First-principles data

## NbP (niobium phosphide) in I4_1md
DFT (PBEsol) results
lattice constant a: 3.319 Å
lattice constant c: 11.29 Å
density: 6.617 g/cm³
mean distance to the nearest neighbour: 2.518 Å
shortest distance from P to its first shell of neighbours: 2.518 Å
longest distance from P to its first shell of neighbours: 2.524 Å
measured: a = 3.325, c = 11.38 Å (NbP type, room-temperature phase), density = 6.5 g/cm³ (tetragonal, 298 K)

## AuAg3Sn4 in C2/m
DFT (PBE) results
energy of formation: -0.01 eV per atom

## MoSeTe, freestanding sheet, -3% uniaxial strain along the shortest lattice vector
DFT (PBE) results
remark: doubtful
ionization potential: 4.72 eV

## ordered Ge0.7Si0.3 in R3m, biaxially strained by +1.6% in the (10-10) plane, cell otherwise fixed
GFN1-xTB (tight binding) results
remark: doubtful: the gap is so narrow that the bands may be inverted
hole mass (harmonic mean over directions): 0.079 m_e

## VNiZn in Imm2
DFT (PBEsol) results
density: 8.063 g/cm³
mean distance to the nearest neighbour: 2.501 Å
lattice constant a: 2.517 Å
lattice constant b: 3.791 Å
lattice constant c: 7.555 Å
mean distance from the Zn site to its 12 nearest neighbours: 2.571 Å

## AlAsO4 (aluminum arsenate) in I-4, (001) biaxial strain, ε = -1.6%
DFT (PBE) results
hole mass (harmonic mean over directions): 5.807 m_e
energy relative to the unstrained cell: 0.859 meV/atom
mean in-plane stress, positive in tension: -0.511 GPa

## InGaAs2 in P3m1, on the lattice of InGaSb2
DFT (PBEsol) results
shear modulus (Hill average): 23.21 GPa
Young's modulus (Hill average): 48.16 GPa
elastic constant C11: 49.68 GPa
elastic constant C12: 3.94 GPa
elastic constant C13: -1.67 GPa
elastic constant C33: 55.65 GPa

## WReO6 in I4/mmm
r2SCAN meta-GGA results
remark: doubtful: it includes the strain energy of another functional's geometry
energy relative to the P4/mbm order: 0.738 meV/atom